DFT results

crystal  symmetry  case  functional  remark  result
tetragonal HfRuPtSi2  I-4m2  (100) face, 7.9 Å film  HISS+SOC  -  calculated band gap Eg 0.0 eV
orthorhombic Ca2GeS4  Fddd  (010) face, 12.1 Å film  TM  doubtful: it includes the strain energy of another functional's geometry  surface energy σ 0.7 J/m^2